Computed values

crystal & space group & theory & ΔEf [eV per atom] \\
\hline
YScInN3 & Cm & PBEsol & -1.24 \\
Pb2ScNbO6 & Pmm2 & LDA & -2.62 \\